Calculated properties

Q: What does DFT-r2SCAN give for Ni<sub>5</sub>Cu (Cmmm)?
A: The volume is 11 Å³ per atom.

Task: estimate the DFT-r2SCAN result for Sr2MgTaO6 (Fm-3m).
Answer: sizes of spin moments (with spin-orbit coupling, O) 0.17 μB and net spin moment (with spin-orbit coupling) 1.00 μB per formula unit

Task: estimate the r2SCAN+U result for LiUCl<sub>5</sub> (C2/c).
Answer: magnetisation 0.11 T

Task: estimate the DFT-r2SCAN result for Zr<sub>3</sub>Pd<sub>7</sub> (C2/m).
Answer: nearest neighbours (Zr–Pd) 2.76 Å and nearest neighbours (Pd–Pd) 2.83 Å

Task: estimate the r2SCAN+rVV10 result for Cs2HgGeTe4 (I-42m).
Answer: field gradient Vzz (Cs) 8.92 ×10²¹ V/m², field gradient's asymmetry (Cs) 0.49, quadrupole coupling size (Cs) 0.739 MHz, highest NQR line (Cs) 0.154 MHz, field gradient Vzz (Ge) -1.59 ×10²¹ V/m² and field gradient's asymmetry (Ge) 0.00

Q: What does r2SCAN+rVV10 give for CsLaTiS<sub>4</sub> (P2<sub>1</sub>/m)?
A: The field gradient Vzz (Cs) is 5.25 ×10²¹ V/m², the field gradient's asymmetry (Cs) is 0.36, the quadrupole coupling size (Cs) is 0.436 MHz, the highest NQR line (Cs) is 0.092 MHz, the field gradient Vzz (La) is 10.0 ×10²¹ V/m² and the field gradient's asymmetry (La) is 0.50.

Task: estimate the DFT-r2SCAN result for Ca<sub>2</sub>BeGe<sub>2</sub>O<sub>7</sub> (P-42<sub>1</sub>m).
Answer: mean Bader basin volume (Ca) 12.2 Å³, mean Bader basin volume (Be) 1.4 Å³, mean Bader basin volume (Ge) 7.9 Å³ and mean Bader basin volume (O) 15.1 Å³

Task: estimate the DFT-r2SCAN result for Ti<sub>5</sub>MnCo<sub>4</sub> (P4/mmm).
Answer: resistivity times mean free path along worst axis 21.9 ×10⁻¹⁶ Ω m² and spin polarisation of current 47 %

Q: What does DFT-r2SCAN give for Ca3Zn2Si4 (C2/m)?
A: The states at the Fermi level is 0.23 per eV per atom.

Task: estimate the DFT-r2SCAN result for ScRu<sub>3</sub>Ga<sub>2</sub> (Cmmm).
Answer: permittivity at 633 nm (ε1) 4.0 and permittivity at 633 nm (ε2) 13

Q: What does DFT-r2SCAN give for CaPd2SbH (Cmcm)?
A: The volume is 17 Å³ per atom.

Task: estimate the DFT-r2SCAN result for La3Al4 (Cmcm).
Answer: states at the Fermi level 0.61 per eV per atom

Q: What does r2SCAN+rVV10 give for SrAg<sub>2</sub>AlSe<sub>4</sub> (I222)?
A: The mean Bader basin volume (Ag) is 20.8 Å³, the mean Bader basin volume (Sr) is 19.4 Å³, the mean Bader basin volume (Al) is 5.9 Å³ and the mean Bader basin volume (Se) is 31.7 Å³.

Q: What does DFT-r2SCAN give for Fe<sub>7</sub>Ir (Im-3m)?
A: The log moment slope with log volume is 0.57 and the hydrostatic bulk modulus is 193 GPa.

Task: estimate the r2SCAN+U+rVV10 result for CoClF2 (P-1).
Answer: hole density of states mass 6.5 m_e, effective density of valence states at 300 K 4.2e+20 per cm³ and distance to the next valence band of its spin 0.45 eV

Q: What does DFT-r2SCAN give for SrMg<sub>2</sub>In<sub>2</sub> (P4/nmm)?
A: The formation energy is -0.3 eV per atom.

Task: estimate the DFT-r2SCAN result for Ba3Au4Sn2 (C2/m).
Answer: field gradient Vzz (Sn) -12.4 ×10²¹ V/m² and field gradient's asymmetry (Sn) 0.47

Task: estimate the DFT-HSE06 result for C<sub>7</sub>H<sub>13</sub>NO<sub>2</sub>S<sub>2</sub> (P2<sub>1</sub>).
Answer: calculated least direct gap 5.44 eV and calculated band gap with spin-orbit coupling 5.37 eV

Q: What does DFT-r2SCAN give for Ti<sub>4</sub>RuAg (P4/mmm)?
A: The volume is 16 Å³ per atom.

Q: What does DFT-r2SCAN give for the Mössbauer signal from 121Sb nuclei in MgTiNi<sub>2</sub>Sb<sub>2</sub> (I-42d)?
A: The isomer shift against InSb (Sb) is 2.51 mm/s, the quadrupole coupling (Sb) is 1.55 mm/s, the field gradient Vzz (Sb) is -3.54 ×10²¹ V/m² and the field gradient's asymmetry (Sb) is 0.65.

Q: What does DFT-r2SCAN give for Ta<sub>3</sub>MoMn<sub>2</sub> (P4/mmm)?
A: The states at the Fermi level per eV per atom of its element (Ta 5d) is 0.24, the states at the Fermi level per eV per atom of its element (Mo 4d) is 1.05 and the states at the Fermi level per eV per atom of its element (Mn 3d) is 0.62.

Task: estimate the DFT-r2SCAN result for V6FeRu5 (Immm).
Answer: magnetisation 0.066 T and spin polarisation at Fermi level 50 %

Task: estimate the DFT-r2SCAN result for Y<sub>2</sub>AgGa<sub>2</sub> (C2/m).
Answer: states at the Fermi level per eV per atom of its element (Y 4d) 0.67, states at the Fermi level per eV per atom of its element (Ag 4d) 0.063, states at the Fermi level per eV per atom of its element (Ga 4s) 0.012 and states at the Fermi level per eV per atom of its element (Ga 4p) 0.34

Task: estimate the DFT-r2SCAN result for CaRh<sub>2</sub>As<sub>2</sub> (I4/mmm).
Answer: reflectance (450 nm) 45 %, reflectance (550 nm) 52 %, reflectance (633 nm) 53 % and reflectance (650 nm) 54 %

Task: estimate the r2SCAN+rVV10 result for Gd2O2IBr (P4mm).
Answer: electron mass (in the ab plane) 3.4 m_e

Q: What does DFT-HSE06 give for MgPuBr<sub>4</sub> (P2/m)?
A: The calculated least direct gap is 0.84 eV.

Q: What does DFT-r2SCAN give for Sr6RuIr2O12 (C2/m)?
A: The magnetisation is 0.16 T and the spin polarisation at Fermi level is -67 %.

Task: estimate the DFT-r2SCAN result for La<sub>2</sub>Ag<sub>3</sub>AuZn<sub>4</sub> (P-4m2).
Answer: width of hyperbolic range 0.00 eV and mean interband ε2 from 800 to 2500 nm 47

Q: What does r2SCAN+rVV10 give for Cs<sub>3</sub>Mg<sub>2</sub>PuBr<sub>9</sub> (P-3m1)?
A: The net magnetic moment is 0.4 μB per atom.

Task: estimate the r2SCAN+U result for HgCoPuO<sub>6</sub> (P-31c).
Answer: energy above hull 102 meV/atom, density 8.75 g/cm³ and formation energy with spin-orbit coupling -1.637 eV/atom

Task: estimate the DFT-r2SCAN result for orthorhombic ZnNi6B3 (Cmc2_1).
Answer: reflectance (450 nm) 42 %, reflectance (550 nm) 52 %, reflectance (633 nm) 57 % and reflectance (650 nm) 57 %

Q: What does r2SCAN+rVV10 give for TlCuZrTeS<sub>2</sub> (Cmcm)?
A: The permittivity at 633 nm (ε1) is 12 and the permittivity at 633 nm (ε2) is 8.6.